DFT results

crystal	case	method	remark	result
methylated a-SiO2 (SiOCH model) with 2.8 Si-CH3 and 1.4 OH per nm²	reaction OH* + imidazole → N2C3H3* + H2O, cell footprint 1.45 nm²	ωB97M-V//r²SCAN+rVV10	not checked against measurements; one patch of a glass that a learned potential made; the slab may have a lower form	adsorbed-product state energy with respect to the isolated reactants -0.13 eV; reaction energy from the separated reactants to the separated products 0.37 eV; gaseous product desorption energy 0.50 eV
BO* dissociation to B* and O* on the Si-terminated (112) surface of tetragonal MoSi2	-	r²SCAN+rVV10//rev-vdW-DF2	not checked against measurements; the surface itself rearranges; an adsorbed atom has sunk below the surface	reaction energy for separately adsorbed reactants and products 0.23 eV
reaction AlH(Me-amd)* → Al(Me-amd)* + H* on Al/Sc-terminated Al3Sc(111)	Me-amd: N,N'-dimethylacetamidinate	RPBE//rev-vdW-DF2	this method puts whole depositions too far uphill	reaction energy for separately adsorbed reactants and products 0.21 eV
reaction Me-amd* + HI* → HMe-amd* + I* on Ru(0001)	HMe-amd: N,N'-dimethylacetamidine, Me-amd: N,N'-dimethylacetamidinate	r²SCAN+rVV10//rev-vdW-DF2	not checked against measurements	reaction energy for separately adsorbed reactants and products -2.24 eV